Simulation summary

At the DFT-HSE06 level, the (11-20) surface of BaSrNCl [R3m] (3.9 Å film) shows a nearest-neighbor distance averaged over all atoms of 2.558 Å, a film thickness (nucleus to nucleus) of 2.175 Å and a shortest interatomic distance of 2.368 Å.
At the DFT-PBEsol level, Cu4AlGa3Te8 [C2, monoclinic] shows a me* of 0.05 mₑ.